Computed values

Crystal  Symmetry  System  Theory  a [Å]  Lattice parameter c [Å]  ⟨d⟩ from the doped site to its 12 NNs [Å]  Change in cell volume per atom [%]
KNbO3  P4mm, No. 99  Cs at the K position, substituted fraction x = 1/8  r2SCAN  3.982  4.186  2.924  2.227